With r2SCAN+rVV10, we obtain for a 5-atom Zn cluster on 4H-SiC(0001), with one H on each top Si atom (lowest flat-lying form) a shortest Zn-Zn distance in the cluster of 2.63 Å, a nearest-neighbour distance to surface H of 2.69 Å, a q_B(cluster) of 0.11 e, a total Hirshfeld spin moment of the cluster of 0.0 μ_B and a cluster–substrate binding energy excluding the relaxation of the detached cluster (positive = bound) of 0.84 eV.